Q: What does r2SCAN give for monoclinic manganese rhodium tungsten oxide MnRh₂WO₈ (space group P2/m)?
A: The mean distance from the W site to its 6 nearest neighbours is 1.931 Å.